Calculated properties

Q: What does SevenNet-l3i5 (machine-learned potential) give for Nb$_2$RhTa$_3$ (P4/mmm, No. 123)?
A: The lowest ω$_{opt}$(Γ) (< 0 if imaginary) is 65.84 cm-1.

Q: What does r2SCAN give for BiGd$_4$S$_4$Sb (P4/mmm, No. 123)?
A: The lowest ω$_{opt}$(Γ) (< 0 if imaginary) is -25.07 cm-1.

Q: What does PET-OMat-S (machine-learned potential) give for AgPdSn$_6$ (R-3, No. 148)?
A: The lowest ω$_{opt}$(Γ) (< 0 if imaginary) is 42.37 cm-1.

Q: What does PET-MAD-S 1.6 (machine-learned potential) give for Au5SbS4 (P-1)?
A: The lowest ω$_{opt}$(Γ) (< 0 if imaginary) is -26.00 cm-1.

Task: estimate the PBEsol result for CaOPdS$_2$ (Cmcm, No. 63).
Answer: lowest ω$_{opt}$(Γ) (< 0 if imaginary) -104.3 cm-1

Q: What does PET-OMAD-S (machine-learned potential) give for BiInPb (Cm, No. 8)?
A: The lowest ω$_{opt}$(Γ) (< 0 if imaginary) is 14.82 cm-1.

Q: What does SevenNet-0 (machine-learned potential) give for BiSc$_4$Se$_3$ (I4/mmm, No. 139)?
A: The lowest ω$_{opt}$(Γ) (< 0 if imaginary) is -47.15 cm-1.

Q: What does PET-OMat-S (machine-learned potential) give for Co4SSe3 (Pmn21)?
A: The lowest ω$_{opt}$(Γ) (< 0 if imaginary) is -47.51 cm-1.